Computed values

r2SCAN+rVV10 gives C₁₁H₁₁BF₂O₃S (space group #2) an elastic constant (C45) of -3.6 GPa, an elastic constant (C46) of 0.5 GPa and an elastic constant (C56) of -1.1 GPa.